Computed values

Crystal & Case & Method & Remark & Binding energy (positive if bound) relative to interstitial H 7.3 Å into the bixbyite In2O3 (Fermi level at the VBM of bixbyite In2O3) [eV] & Binding energy (positive if bound) relative to interstitial H 7.3 Å into the bixbyite In2O3 (Fermi level at mid-gap of bixbyite In2O3) [eV] \\
\hline
near-interface O vacancy with H incorporated in an amorphous Al$_2$O$_3$/bixbyite In$_2$O$_3$(001) stack & 4.7 Å inside the bixbyite In$_2$O$_3$ layer, measured from interface 1 & HSE06 & one site in one model; the passivant doesn't stay bonded at the defect; its depth differs with its charge; not checked against measurements & -0.46 & -0.46 \\